{"formula": "NaSrAs", "sg": "F-43m", "xc": "optB88-vdW", "formation energy [eV per atom]": -1.01}
{"formula": "CaPbSeO6", "sg": "P312", "xc": "SevenNet-0 (machine-learned potential)", "formation energy [eV per atom]": -1.27}
{"formula": "Cd2TlPN4", "sg": "Pmn21, #31", "xc": "WC", "remark": "doubtful: it includes the strain energy of another functional's geometry", "formation energy [eV per atom]": 0.09}
{"formula": "HgZnSi2Bi4", "sg": "I-4, #82", "xc": "HSE06", "formation energy [eV per atom]": 0.21}
{"formula": "Ti4Cr4C3N", "sg": "I4mm, #107", "xc": "r2SCAN+rVV10", "formation energy [eV per atom]": -0.77}
{"formula": "ordered Ca2Sb0.5As0.5", "sg": "P4/mmm, #123", "xc": "LDA", "formation energy [eV per atom]": -0.93}
{"formula": "MgYCu4", "sg": "F-43m, #216", "xc": "LDA", "formation energy [eV per atom]": -0.25}
{"formula": "K2GaBC2", "sg": "C2/m", "xc": "r²SCAN", "formation energy [eV per atom]": 0.34}